Calculated properties

With LDA, we obtain for an atomically thin sheet of vanadium ditelluride (2L, θ = 180°, Te atop Te) a maximum atom-resolved spin moment of 0.628 Bohr magnetons and an adhesion energy between the two layers of 0.114 J/m2.
Calculations on an atomically thin sheet of molybdenum ditelluride (parallel bilayer, Te-on-Te stacking) with PBE yield a VBM depth below vacuum of 4.8 eV.
With SCAN, we obtain for VCr (Pm$\bar{3}$m) (1:1 superlattice) a density of states N(E) averaged over approximately E$_{F}$ ± 0.4 eV of 0.873 states/eV per atom, a Drude plasma energy ħω_p averaged over directions of 7.502 eV and a ρ × λ (directional average) of 5.643 10⁻¹⁶ Ω m².
With SevenNet-0 (machine-learned potential), we obtain for CoTa$_{2}$ (Fm$\bar{3}$m) a ΔH$_{f}$ of 0.1 eV atom⁻¹.
With PET-OMat-S+D3(BJ) (machine-learned potential), we obtain for MgSn$_{2}$I$_{3}$Br$_{3}$ (P31m) (1:1 superlattice) a ΔH$_{f}$ of -1.1 eV atom⁻¹.
With LDA (VWN), we obtain for an atomically thin sheet of zirconium ditelluride a density of states N(E) averaged over approximately E$_{F}$ ± 0.2 eV of 0.346 states/eV per atom.
Calculations on germanium disulfide (Ibam) with HSE06@PBE yield a calculated energy gap of 3.0 eV. In experiments on GeS2 (phase not stated), the band gap is 3.4 eV.
With r2SCAN+D3(BJ)+SOC, we obtain for an atomically thin sheet of platinum disulfide (2L, θ = 180°, S atop S) a VBM depth below vacuum of 6.4 eV.
With PBE, we obtain for InGaAsP (P-4m2) (4 + 4 superlattice) a calculated energy gap of 0.2 eV.
Calculations on GaAlO$_{3}$ (Cm) with PBEsol yield a mean interatomic distance between aluminum and its 4 nearest neighbouring atoms of 1.847 Å.
With SCAN, we obtain for LaLuTa$_{2}$O$_{8}$ (C2) (1:1 superlattice) (remark: doubtful) an electron effective mass m* of 1.55 m0.
Calculations on Zr3Nb3Hg2 (R-3) (2 + 2 superlattice) with LDA yield a density of states N(E) averaged over approximately E$_{F}$ ± 0.4 eV of 0.993 states/eV per atom.
With PET-OMat-S (machine-learned potential), we obtain for Ga$_{3}$P$_{2}$As (P$\bar{4}$m2) a volume of 22 A^3/atom.
Calculations on CaSnF$_{2}$I$_{2}$ (P4mm) with LDA yield a calculated energy gap of 1.9 eV.
With r2SCAN+D3(BJ), we obtain for an atomically thin sheet of Bi$_{2}$Se$_{2}$Te (2L, parallel, top-layer Se over bottom-layer Te) an adhesion energy between the two layers of 0.315 J/m2.
Calculations on an atomically thin sheet of GeSSe (2L, parallel, top-layer Se over bottom-layer Ge) with HSE03 (remark: doubtful: the step to a band edge, which was taken from another method's bands, may not hold here) yield a VBM depth below vacuum of 6.1 eV.
With HSEsol, we obtain for an atomically thin sheet of InGaSe$_{2}$ a calculated smallest direct gap of 2.502 eV.
With PET-OMat-S (machine-learned potential), we obtain for BaPbTi$_{2}$O$_{6}$ (Pmm2) (1:1 superlattice) a volume of 13 A^3/atom.
With LDA, we obtain for Ge$_{4}$S$_{2}$TeSe (Pm) (1:1 superlattice) a compression modulus of 39 GPa.
With PBEsol, we obtain for Ag$_{2}$CuSn (Pm) a unit-cell edge length a of 5.030 Å, a b lattice parameter of 4.615 Å, a c lattice constant of 5.792 Å, a density ρ of 9.830 g/cm3, a mean nearest-neighbour distance of 2.795 Å and a lattice parameter β (conventional cell) of 90.19 °.
Calculations on Ga$_{3}$AlP$_{2}$SbAs (Cm) (1:1 superlattice) with HSE06 yield a calculated energy gap of 1.3 eV.
Calculations on an atomically thin sheet of BiSbTe$_{3}$ (parallel-stacked bilayer with Te directly above non-interfacial Te) with PBEsol+D3(BJ) yield a calculated smallest direct gap of 0.452 eV.
Calculations on HfSeTe (C2/m) with AM05 yield a calculated energy gap of 0.0 eV.
Calculations on anti-Ruddlesden–Popper Ca$_{4}$As$_{2}$O with MACE-MPA-0+D3(BJ) (machine-learned potential) yield a ΔH$_{f}$ of -1.8 eV atom⁻¹.